Simulation summary

MgPt2Sn3 (I-42d); PBEsol; shear modulus 35 GPa; Young's modulus 93 GPa
Li₃Ga₃N₄ (R3m); r2SCAN; energy of formation -0.6 eV per atom
Zn16PbSn7Si8P32 (I-4); r²SCANh; volume 21 Å³ per atom
Mg8Bi7 (P-3m1), (10-11) surface; r²SCAN+rVV10; work function 4.1 eV
Ca₃Sc₈In₃S₁₆ (C2/m), (201̄) surface; r²SCAN+rVV10; surface energy 0.6 J/m²
Na₄LiCu₅O₆F₂ (P2₁/m); r2SCAN (remark: the magnetic order is undecided); largest atomic moment 0.60 μB; magnetisation 0.11 T; size of the spin polarisation at Fermi level 82 %; lead of parallel spins over the best other order 0.0 meV per magnetic atom
Nb₂HgZn₅ (P4/mmm); r²SCAN+rVV10; net moment 0.0 μB per atom
Ho2ReB6 (Pbam); r2SCAN; density 10.04 g/cm³; energy above competing phases -33 meV/atom; states at Fermi level 0.19 per eV per atom
KGdHfO₄ (P4̄2₁m), (001) surface; the study of adsorption in HSE06+D4 (starting from r²SCAN's structures); adsorption energy of H2O by HSE06+D4 -0.93 eV
Cs₂K₂MgIn₂As₄ (Pban); r²SCAN+rVV10; elongation of the equilibrium shape 1.31; flatness of the equilibrium shape 1.98; share of the equilibrium shape on its main form of face 55 %; mean surface energy of the equilibrium shape 0.27 J/m²; formation energy of a 5 nm particle -0.570 eV per atom; sphericity of the equilibrium shape 0.76
ZrFe₂Si₂ (I4/mmm); r2SCAN; density 6.03 g/cm³; cohesive energy 5.43 eV/atom; states at Fermi level 0.26 per eV per atom
PbLu15W7TcO48 (P1); r²SCANh; energy of formation -3.1 eV per atom
ZnZr(PO₄)₂ (I4̄m2); PBE0; calculated band gap 7.0 eV
MnAuAlO₄ (P2/c); r²SCAN+U; density 6.64 g/cm³
Rb₄Sc₁₅S₂₁ (Cm); r2SCAN; energy of formation -2.1 eV per atom
Be₈Ge₈BiP₁₅ (P1); evGW0; calculated band gap 1.6 eV